DFT results

Bi2LuY (P4/mmm); r2SCAN; min. optical phonon freq. at Γ (imag. as negative): 46.65 1/cm
VMoTiO6 (P-31c); MACE-MPA-0 (machine-learned potential); min. optical phonon freq. at Γ (imag. as negative): 71.79 1/cm
Al4Ni3Ag (P-4m2); MACE-MPA-0 (machine-learned potential); min. optical phonon freq. at Γ (imag. as negative): 98.88 1/cm
C8O4S2 (Pnnm); rVV10; min. optical phonon freq. at Γ (imag. as negative): 35.00 1/cm
MgGeO2 (I4mm); LDA; min. optical phonon freq. at Γ (imag. as negative): 167.2 1/cm
WSrF6 (Fm-3m), started as Fm-3m; vdW-DF-cx; min. optical phonon freq. at Γ (imag. as negative): -65.36 1/cm
gamma-Ta2Ba4O9 (P6_3/m), -2.4% uniaxial strain along [1-100]; PBEsol; min. optical phonon freq. at Γ (imag. as negative): 36.74 1/cm; average electronic part of the relative permittivity: 3.951; directionally averaged long-wavelength refractive index: 1.988
CBr3F (Pnma), at 1.5 GPa; rVV10; min. optical phonon freq. at Γ (imag. as negative): 24.24 1/cm
Fe2PtCo3Ir2 (Pmmm); MACE-MPA-0 (machine-learned potential); min. optical phonon freq. at Γ (imag. as negative): 81.30 1/cm
Hf8Ta (I4/mmm); MACE-MPA-0 (machine-learned potential); min. optical phonon freq. at Γ (imag. as negative): 50.48 1/cm
MgAl2SnO6 (R3); SevenNet-l3i5 (machine-learned potential); min. optical phonon freq. at Γ (imag. as negative): 202.5 1/cm
AlIn5N4P2 (R3); PET-OMAD-S (machine-learned potential); min. optical phonon freq. at Γ (imag. as negative): 68.01 1/cm